DFT results

Formula & Space group & System & Theory & Result \\
\hline
Ba4RuIr2O10 & Cmc21 & 99Ru Mössbauer spectrum & DFT (r2SCAN) & Ru IS vs. Ru metal -0.16 mm/s; quadrupole coupling eQV_zz at the Ru site -0.14 mm/s; main component V$_{zz}$ of the EFG tensor at Ru -1.75 ×10²¹ V/m²; EFG asymmetry parameter η at the Ru site 0.22 \\
Mg$_{2}$Sb & C2/m & - & DFT (r2SCAN) & formation energy from the elements -0.29 eV per atom \\